Calculated properties

PBEsol on rescaled r²SCAN geometries gives an isolated [100] wire in vacuum, 0.87 nm in diameter, of Au in Fm-3m, no. 225 (14 atoms per repeat) (remark: not checked against measurements; partly reconstructed from the ideal cut) a per-atom excess energy E_exc vs. bulk (0 K) of 0.672 eV atom⁻¹ and an excess energy per unit nominal surface area at 0 K of 1.36 J/m2.
DFT (LDA) gives ZrO2 in the polar orthorhombic Pca2_1 structure with Y replacing 12.5% and Ge replacing 6.25% of the cations, charge-balanced by vacancies on 3.12% of the O sites (stress-free, one quasi-random Zr26Y4Ge2O62 cell, single domain, axis 1 the long one and 3 along the polarization as counted from fluorite) (remark: not checked against measurements; the polar phase is strongly distorted; functionals disagree widely) a piezoelectric strain constant d33 of -5.4 pm/V and a d33,f piezo coefficient of a clamped thin film (c-axis direction) of -3.84 pm/V.
DFT-r2SCAN gives C diffusion along the coincidence interface of Rh(111) with Al-terminated α-Al2O3(0001) (matched at 3:1 surface cells, rotated by 30°, Al2O3 strained by -2.2% and -2.2%) (remark: this method missed its lab check; an idealized interface; the cell's two interfaces act on each other across the thin layer) an activation energy Q for diffusion parallel to [-101], incl. any defect formation of 1.24 eV, an activation energy Q for diffusion parallel to [1-21], incl. any defect formation of 1.24 eV, an activation energy difference relative to bulk diffusion, along the easiest direction of -0.37 eV and a Q_gb,min − Q_bulk + E_seg of -0.23 eV.
DFT-r2SCAN gives interstitial Pd in anatase TiO2 in I41/amd (remark: the spin is unsure; a lower state may be missing) a number of singly occupied orbitals in the +4 charge state of 0.0, a number of singly occupied orbitals in the +2 charge state of 0.0, a number of singly occupied orbitals in the +1 charge state of 1, a number of singly occupied orbitals in the 0 charge state of 0.0 and a local magnetic moment on the Pd atom in charge state +1, within its PAW sphere of 0.62 μ_B.